* a-SiCN:H with 39 at.% H (modeled as Si₃₆N₂₂C₂₈H₅₄), reaction Si-C + H2S → Si-SH + H-C of one molecule with one Si-C bond, at one 1.89 Å bond picked for a low transition state and for a low product, with the attacked Si bonded to 1 H, 1 N and 2 C, and the leaving C to 1 H and 3 Si at angles of 90°, 110° and 146° to the bond, in the product: r²SCAN+rVV10 (remark: the glass is a bond-switching model) distance from the attacked Si to the leaving C 3.84 Å, distance from the attacked Si to the molecule's S 2.17 Å, distance from the molecule's S to the transferred H 4.03 Å, distance from the leaving C to the transferred H 1.10 Å